| Compound | Symmetry | Functional | Result |
|---|---|---|---|
| BiSbCl3I3 | P3, trigonal | PBE+D3(BJ) | unit-cell edge length a 7.202 Å; length of lattice vector c 6.410 Å; crystal density 4.716 g/cm^3; ⟨dNN⟩ 2.830 Å |
| Ni2TlS2 | I4/mmm, tetragonal | r2SCAN | average DOS within approximately ±0.2 eV of the Fermi level 0.930 states/eV per atom |